Simulation summary

At the HSE06 level, rhombohedral Pd3SiZr2 (R-3m) (remark: doubtful: it includes the strain energy of another functional's geometry) shows a formation energy of -0.73 eV per atom.

According to MS1, orthorhombic Fe6GeNi3Si2 (Imm2) (remark: doubtful: it includes the strain energy of another functional's geometry) has a formation energy of -0.31 eV per atom.

At the PET-OMAD-S+D3(BJ) (machine-learned potential) level, MgTiRhIn (F-43m) shows a formation energy of -0.42 eV per atom.

According to RPA@r2SCAN, monoclinic AgGaO8Se2 (C2/m) has a formation energy of -0.96 eV per atom.